Simulation summary

HISS predicts that TiSnSSe3 (Cm) (remark: doubtful) has a DOS within ~0.4 eV of E_F of 0.100 states/eV per atom. PBEsol predicts that substitutional iron on the copper site in stannite ZnCu2GeSe4 (substituted fraction x = 1/8) (remark: doubtful: the moment doesn't fit the electron count, so bands are partly filled on this k-mesh) has a theoretical gap between the highest occupied and lowest unoccupied levels of 0.000 eV. r²SCAN+D3(BJ) predicts that substitutional nitrogen on the oxygen site in infinite-layer CuCaO2 (substituted fraction x = 1/16) has a ΔE_sub of 4.62 eV. LDA predicts that ordered Ir3Te7.75Se0.25 (R3) has a DOS within ~0.4 eV of E_F of 0.337 states/eV per atom. HSE06 predicts that the (10-10) surface of Hf3Cu4Si2 (P-62m) (21.6 Å film) (remark: doubtful: it includes the strain energy of another functional's geometry) has a specific surface energy of 2.37 J/m2. PBEsol gives a (110)-oriented AlRu4Nb3 surface (P4/mmm) (d_slab = 10.8 Å) a specific surface energy of 2.35 J/m2. PBEsol+DMFT gives a neutral hydrogen monovacancy (site 3 of 3) in MnC6N6H8O2 (C2/m) (calculated in a cell of 46 atoms) a largest long-lived d-shell local moment in the paramagnetic state of 4.793 Bohr magnetons and a max. d-shell μ_inst of 4.815 Bohr magnetons. r2SCAN gives neutral antisite indium on the palladium sublattice (site 1 of 5) in In3Pd12W (P4/mmm) (calculated in a cell of 32 atoms) an average outward relaxation of the first-neighbor shell around the defect of 0.026 Å and a maximum host-atom displacement Δr_max of 0.042 Å. r2SCAN predicts that a (010)-oriented RuSb surface (Pnma) (d_slab = 5.7 Å) has a DOS within ~0.4 eV of E_F of 1.086 states/eV per atom. r²SCAN+rVV10+SOC predicts that the (11-20) surface of BaCaS2 (P63/mmc) (10.4 Å film) has an ionization energy of 4.03 eV. PBEsol gives a neutral Ge vacancy (site 1 of 2) in GeSi3 (P31m) (72-atom cell) (remark: doubtful) a net magnetic moment of the simulation cell (spin only) of 0.250 Bohr magnetons and a max. atomic spin moment m_s of 0.044 Bohr magnetons. rev-vdW-DF2 gives substitutional gallium on the indium site in InHgPSe (R3m) (7.69% Ga doping) a theoretical gap between the highest occupied and lowest unoccupied levels of 0.000 eV. HSE06 gives substitutional hafnium on the niobium site (next to 7 Mo and 1 Nb) in Mo7Nb9 (Pm-3m) (substituted fraction x = 1/18) a ΔE_sub of 0.61 eV. DD-r²SCANH predicts that ScNa2SbSe2S2 (P2/m) has a theoretical energy gap of 2.03 eV. LDA predicts that a (11-20)-oriented RhV2C surface (P63/mmc) (d_slab = 5.7 Å) has a workfunction of 4.20 eV. MACE-MPA-0 (machine-learned potential) predicts that AuIrHf4Si4 (P4/m) has a polycrystalline transverse sound velocity of 2.568 km/s and an elastic Debye temperature θ_D of 334.8 K.